DFT results

Within HSE06 hybrid DFT, Hf2 O8 Si1 Sn1 in Immm is found to have a mass density of 7.824 g/cm3, a mean nearest-neighbor separation of 1.903 Å, a lattice constant a of 6.161 Å, a b-axis length of 6.589 Å, a c-axis lattice parameter of 6.605 Å and an average distance from the Hf site to its 6 nearest neighbors of 2.072 Å.

Within GGA-PBEsol, Ba1 I2 Pt2 Sr3 in Pm is found to have a mass density of 6.723 g/cm3, a mean nearest-neighbor separation of 3.150 Å, a lattice constant a of 6.269 Å, a b-axis length of 4.565 Å, a c-axis lattice parameter of 9.164 Å and a lattice parameter β (conventional cell) of 100.5 deg.